DFT results

DFT (r2SCAN) predicts that LiTaSiO5 (P21/c, #14) (remark: with most of the surface rearranged) has an elongation of the equilibrium crystal shape of 1.01, a flatness of the Wulff polyhedron of 1.05, a proportion of the equilibrium particle surface occupied by the dominant facet type of 34 %, an average surface energy γ_avg of the Wulff particle of 1.17 J m⁻², a formation energy of a 5 nm nanoparticle of -2.871 eV atom⁻¹ and a sphericity (Wulff construction) of 0.91. DFT (r2SCAN) predicts that SrPt3Ag2 (P6/mmm, #191) has an elongation of the equilibrium crystal shape of 1.05, a flatness of the Wulff polyhedron of 1, a proportion of the equilibrium particle surface occupied by the dominant facet type of 31 %, an average surface energy γ_avg of the Wulff particle of 1.25 J m⁻², a formation energy of a 5 nm nanoparticle of -0.280 eV atom⁻¹ and a sphericity (Wulff construction) of 0.97. DFT (r2SCAN) predicts that Mn11Pd21 (P4/mmm, #123) has an elongation of the equilibrium crystal shape of 1, a flatness of the Wulff polyhedron of 1, an average surface energy γ_avg of the Wulff particle of 1.596 J m⁻² and a formation energy of a 5 nm nanoparticle of -0.250 eV atom⁻¹. DFT (r2SCAN) predicts that Ca2Mn3O8 (C2/m) has an elongation of the equilibrium crystal shape of 1.19, a flatness of the Wulff polyhedron of 1.17, a proportion of the equilibrium particle surface occupied by the dominant facet type of 39 %, an average surface energy γ_avg of the Wulff particle of 1.13 J m⁻², a formation energy of a 5 nm nanoparticle of -2.417 eV atom⁻¹ and a sphericity (Wulff construction) of 0.92. DFT (r2SCAN) predicts that BaCr2O4 (Pmmn, #59) has an elongation of the equilibrium crystal shape of 1.03, a flatness of the Wulff polyhedron of 1.06, a proportion of the equilibrium particle surface occupied by the dominant facet type of 33 %, an average surface energy γ_avg of the Wulff particle of 1.15 J m⁻², a formation energy of a 5 nm nanoparticle of -2.505 eV atom⁻¹ and a sphericity (Wulff construction) of 0.922. DFT (r2SCAN) gives Sr2ZnSi2O7 (P-421m, #113) an elongation of the equilibrium crystal shape of 1, a flatness of the Wulff polyhedron of 1.35, a proportion of the equilibrium particle surface occupied by the dominant facet type of 45 %, an average surface energy γ_avg of the Wulff particle of 1.09 J m⁻², a formation energy of a 5 nm nanoparticle of -2.901 eV atom⁻¹ and a sphericity (Wulff construction) of 0.94. r²SCAN+rVV10 gives CsBaNbSe4 (P21/m) an elongation of the equilibrium crystal shape of 1.19, a flatness of the Wulff polyhedron of 1.382, a proportion of the equilibrium particle surface occupied by the dominant facet type of 32 %, an average surface energy γ_avg of the Wulff particle of 0.26 J m⁻², a formation energy of a 5 nm nanoparticle of -1.469 eV atom⁻¹ and a sphericity (Wulff construction) of 0.87. DFT (r2SCAN) predicts that Ni13Ga9 (C2/m, #12) has an elongation of the equilibrium crystal shape of 1, a flatness of the Wulff polyhedron of 1.012, a proportion of the equilibrium particle surface occupied by the dominant facet type of 13 %, an average surface energy γ_avg of the Wulff particle of 1.85 J m⁻², a formation energy of a 5 nm nanoparticle of -0.202 eV atom⁻¹ and a sphericity (Wulff construction) of 0.96. DFT (r2SCAN) gives YAu3 (Pmmn, #59) an elongation of the equilibrium crystal shape of 1.09, a flatness of the Wulff polyhedron of 1.047, an average surface energy γ_avg of the Wulff particle of 1.03 J m⁻², a formation energy of a 5 nm nanoparticle of -0.597 eV atom⁻¹ and a sphericity (Wulff construction) of 0.95. r²SCAN+rVV10 predicts that Tl7AlSb8 (F-43m, #216) has an elongation of the equilibrium crystal shape of 1, a flatness of the Wulff polyhedron of 1, an average surface energy γ_avg of the Wulff particle of 0.367 J m⁻², a formation energy of a 5 nm nanoparticle of 0.202 eV atom⁻¹ and a sphericity (Wulff construction) of 0.92. r²SCAN+rVV10 predicts that Sc2SbS (Pnma, #62) has an elongation of the equilibrium crystal shape of 1.05, a flatness of the Wulff polyhedron of 1.032, a proportion of the equilibrium particle surface occupied by the dominant facet type of 25 %, an average surface energy γ_avg of the Wulff particle of 1.13 J m⁻², a formation energy of a 5 nm nanoparticle of -1.459 eV atom⁻¹ and a sphericity (Wulff construction) of 0.96. DFT (r2SCAN) predicts that Hf3Ta3N (Fd-3m, #227) has an elongation of the equilibrium crystal shape of 1, a flatness of the Wulff polyhedron of 1, a proportion of the equilibrium particle surface occupied by the dominant facet type of 47 %, an average surface energy γ_avg of the Wulff particle of 2.053 J m⁻², a formation energy of a 5 nm nanoparticle of -0.222 eV atom⁻¹ and a sphericity (Wulff construction) of 0.96. r²SCAN+rVV10 gives Sc5Ge2Te2 (Cmce, #64) an elongation of the equilibrium crystal shape of 1, a flatness of the Wulff polyhedron of 1.752, a proportion of the equilibrium particle surface occupied by the dominant facet type of 41 %, an average surface energy γ_avg of the Wulff particle of 0.96 J m⁻², a formation energy of a 5 nm nanoparticle of -0.946 eV atom⁻¹ and a sphericity (Wulff construction) of 0.89. DFT (r2SCAN) gives DyPd4P2 (P42/mnm) an elongation of the equilibrium crystal shape of 1, a flatness of the Wulff polyhedron of 1.09, an average surface energy γ_avg of the Wulff particle of 1.22 J m⁻², a formation energy of a 5 nm nanoparticle of -0.724 eV atom⁻¹, a sphericity (Wulff construction) of 0.95 and a contribution of {001} to the surface area of the equilibrium crystal shape (ECS) of 1.6 %. DFT (r2SCAN) gives Y3NiTe (C2/m) an elongation of the equilibrium crystal shape of 1.55, a flatness of the Wulff polyhedron of 1.17, a proportion of the equilibrium particle surface occupied by the dominant facet type of 33 %, an average surface energy γ_avg of the Wulff particle of 0.721 J m⁻², a formation energy of a 5 nm nanoparticle of -0.608 eV atom⁻¹ and a sphericity (Wulff construction) of 0.87. DFT (r2SCAN) gives BiIrO4 (P21/c, #14) an elongation of the equilibrium crystal shape of 1.27, a flatness of the Wulff polyhedron of 1.43, a proportion of the equilibrium particle surface occupied by the dominant facet type of 41 %, an average surface energy γ_avg of the Wulff particle of 0.711 J m⁻², a formation energy of a 5 nm nanoparticle of -0.935 eV atom⁻¹ and a sphericity (Wulff construction) of 0.86. r²SCAN+rVV10 gives zinc-blende BePo an elongation of the equilibrium crystal shape of 1, a flatness of the Wulff polyhedron of 1, a proportion of the equilibrium particle surface occupied by the dominant facet type of 100 %, an average surface energy γ_avg of the Wulff particle of 0.482 J m⁻², a formation energy of a 5 nm nanoparticle of -0.017 eV atom⁻¹ and a sphericity (Wulff construction) of 0.90. DFT (r2SCAN) predicts that Ba2Zr7O16 (R-3) has an elongation of the equilibrium crystal shape of 1.45, a flatness of the Wulff polyhedron of 1, a proportion of the equilibrium particle surface occupied by the dominant facet type of 88 %, an average surface energy γ_avg of the Wulff particle of 0.89 J m⁻², a formation energy of a 5 nm nanoparticle of -3.542 eV atom⁻¹ and a sphericity (Wulff construction) of 0.822. DFT (r2SCAN) gives Cu4Ge (I4/m, #87) an elongation of the equilibrium crystal shape of 1.05, a flatness of the Wulff polyhedron of 1, a proportion of the equilibrium particle surface occupied by the dominant facet type of 57 %, an average surface energy γ_avg of the Wulff particle of 1.224 J m⁻², a formation energy of a 5 nm nanoparticle of 0.140 eV atom⁻¹ and a sphericity (Wulff construction) of 0.93. DFT (r2SCAN) predicts that Ta2Nb3O12 (Pbcn, #60) (remark: with most of the surface rearranged) has an elongation of the equilibrium crystal shape of 1.05, a flatness of the Wulff polyhedron of 1.13, an average surface energy γ_avg of the Wulff particle of 0.716 J m⁻² and a formation energy of a 5 nm nanoparticle of -2.751 eV atom⁻¹. r²SCAN+rVV10 gives Cu2HgGeTe2S2 (C2) an elongation of the equilibrium crystal shape of 1, a flatness of the Wulff polyhedron of 1.084, a proportion of the equilibrium particle surface occupied by the dominant facet type of 20 %, an average surface energy γ_avg of the Wulff particle of 0.49 J m⁻², a formation energy of a 5 nm nanoparticle of -0.135 eV atom⁻¹ and a sphericity (Wulff construction) of 0.95. DFT (r2SCAN) predicts that ErCu4P2 (P42/mnm, #136) has an elongation of the equilibrium crystal shape of 1, a flatness of the Wulff polyhedron of 1.08, an average surface energy γ_avg of the Wulff particle of 1.16 J m⁻², a formation energy of a 5 nm nanoparticle of -0.479 eV atom⁻¹, a sphericity (Wulff construction) of 0.93 and a contribution of {001} to the surface area of the equilibrium crystal shape (ECS) of 3.7 %. DFT (r2SCAN) gives Sc4AlN3 (P63/mmc, #194) an elongation of the equilibrium crystal shape of 1.37, a flatness of the Wulff polyhedron of 1, a proportion of the equilibrium particle surface occupied by the dominant facet type of 57 %, an average surface energy γ_avg of the Wulff particle of 1.65 J m⁻², a formation energy of a 5 nm nanoparticle of -1.545 eV atom⁻¹ and a sphericity (Wulff construction) of 0.91. DFT (r2SCAN) predicts that A15 Nb3In has an elongation of the equilibrium crystal shape of 1, a flatness of the Wulff polyhedron of 1, a proportion of the equilibrium particle surface occupied by the dominant facet type of 54 %, an average surface energy γ_avg of the Wulff particle of 1.936 J m⁻², a formation energy of a 5 nm nanoparticle of 0.225 eV atom⁻¹ and a sphericity (Wulff construction) of 0.98. DFT (r2SCAN) gives Nb2Si (I4/mcm) an elongation of the equilibrium crystal shape of 1, a flatness of the Wulff polyhedron of 1.116, an average surface energy γ_avg of the Wulff particle of 2.55 J m⁻², a formation energy of a 5 nm nanoparticle of -0.311 eV atom⁻¹ and a sphericity (Wulff construction) of 0.97. DFT (r2SCAN) predicts that α-WB has an elongation of the equilibrium crystal shape of 1.09, a flatness of the Wulff polyhedron of 1, a proportion of the equilibrium particle surface occupied by the dominant facet type of 63 %, an average surface energy γ_avg of the Wulff particle of 2.59 J m⁻², a formation energy of a 5 nm nanoparticle of -0.160 eV atom⁻¹ and a sphericity (Wulff construction) of 0.91. r²SCAN+rVV10 predicts that Ca3Ga2N4 (C2/c, #15) has an elongation of the equilibrium crystal shape of 1.13, a flatness of the Wulff polyhedron of 1.007, a proportion of the equilibrium particle surface occupied by the dominant facet type of 21 %, an average surface energy γ_avg of the Wulff particle of 1.35 J m⁻², a formation energy of a 5 nm nanoparticle of -0.847 eV atom⁻¹ and a sphericity (Wulff construction) of 0.92. r²SCAN+rVV10 predicts that YbAu4 (I4/m, #87) has an elongation of the equilibrium crystal shape of 1.09, a flatness of the Wulff polyhedron of 1, a proportion of the equilibrium particle surface occupied by the dominant facet type of 43 %, an average surface energy γ_avg of the Wulff particle of 1.304 J m⁻², a formation energy of a 5 nm nanoparticle of -0.363 eV atom⁻¹ and a sphericity (Wulff construction) of 0.94. r²SCAN+rVV10 gives Y2O2Te (I4/mmm) an elongation of the equilibrium crystal shape of 1, a flatness of the Wulff polyhedron of 1.39, a proportion of the equilibrium particle surface occupied by the dominant facet type of 44 %, an average surface energy γ_avg of the Wulff particle of 1.025 J m⁻², a formation energy of a 5 nm nanoparticle of -3.146 eV atom⁻¹ and a sphericity (Wulff construction) of 0.92. r²SCAN+U predicts that ZnV2O6 (P-1, #2) has an elongation of the equilibrium crystal shape of 1.142, a flatness of the Wulff polyhedron of 1.44, a proportion of the equilibrium particle surface occupied by the dominant facet type of 23 %, an average surface energy γ_avg of the Wulff particle of 0.56 J m⁻², a formation energy of a 5 nm nanoparticle of -2.147 eV atom⁻¹ and a sphericity (Wulff construction) of 0.90. DFT (r2SCAN) predicts that Hf3ZrC2 (R-3m) has an elongation of the equilibrium crystal shape of 1, a flatness of the Wulff polyhedron of 1.285, an average surface energy γ_avg of the Wulff particle of 1.99 J m⁻² and a formation energy of a 5 nm nanoparticle of -0.450 eV atom⁻¹. DFT (r2SCAN) predicts that L10 CoPt has an elongation of the equilibrium crystal shape of 1.02, a flatness of the Wulff polyhedron of 1, an average surface energy γ_avg of the Wulff particle of 1.946 J m⁻², a formation energy of a 5 nm nanoparticle of 0.072 eV atom⁻¹ and a sphericity (Wulff construction) of 0.94.